DFT (LDA) gives rhombohedral InScO3 (R3c, No. 161) a minimum optical phonon frequency ω_min at the Γ point (imaginary modes negative) of 144.6 cm-1.

DFT (PBEsol) gives vacancy-ordered double perovskite Cs2TeCl6 (-0.5% uniaxial deformation along [110]) a minimum optical phonon frequency ω_min at the Γ point (imaginary modes negative) of 43.07 cm-1, an average high-frequency dielectric constant of 3.396 and a n_∞ (orientational average) of 1.843.

DFT (LDA) predicts that rhombohedral GaInS2 (R3m, No. 160) has a minimum optical phonon frequency ω_min at the Γ point (imaginary modes negative) of 57.99 cm-1.

PET-OMat-S+D3(BJ) (machine-learned potential) predicts that Ge4SSe7 (C2) (remark: doubtful: it relaxed to a cell whose proportions differ from the given one's by over 8%) has a minimum optical phonon frequency ω_min at the Γ point (imaginary modes negative) of 39.85 cm-1.

PBE+D3(BJ) predicts that HfNBr (Pmmn) has a minimum optical phonon frequency ω_min at the Γ point (imaginary modes negative) of 57.27 cm-1 and an average high-frequency dielectric constant of 5.412.

DFT (r2SCAN) predicts that rutile TiO2 (P42/mnm) (-1.6% uniaxial strain along [001]) has a minimum optical phonon frequency ω_min at the Γ point (imaginary modes negative) of 98.58 cm-1, an average high-frequency dielectric constant of 6.911 and a n_∞ (orientational average) of 2.629. In experiments on unstrained TiO2 (rutile, P42/mnm), the electronic permittivity is 7.3 (square of refractive index) and the refractive index is 2.616 (at 589 nm, lower of two principal indices).

EAM (force field) gives tetragonal Al2NiCo (P4/mmm, No. 123) (under biaxial strain of +2.4% in the (100) plane) a minimum optical phonon frequency ω_min at the Γ point (imaginary modes negative) of 158.2 cm-1.

DFT (PBE) predicts that AlB2-type ZrB2 (under biaxial strain of -3.6% in the (0001) plane) has a minimum optical phonon frequency ω_min at the Γ point (imaginary modes negative) of 463.3 cm-1.

PET-MAD-S 1.6+D3(BJ) (machine-learned potential) gives trigonal ZrTiS4 (P3m1, No. 156) (-0.75% uniaxial deformation along [11-20]) a minimum optical phonon frequency ω_min at the Γ point (imaginary modes negative) of 22.23 cm-1.

DFT (PBEsol) predicts that Ga2AlAs3 (Imm2) (-2% biaxial strain in the (001) plane) has a minimum optical phonon frequency ω_min at the Γ point (imaginary modes negative) of 73.41 cm-1.

MACE-MPA-0 (machine-learned potential) predicts that monoclinic Al3InO6 (C2/m, No. 12) has a minimum optical phonon frequency ω_min at the Γ point (imaginary modes negative) of 125.8 cm-1.

MACE-MPA-0 (machine-learned potential) predicts that cubic AlOsBa2Se6 (Fm-3m, No. 225) has a minimum optical phonon frequency ω_min at the Γ point (imaginary modes negative) of -95.66 cm-1.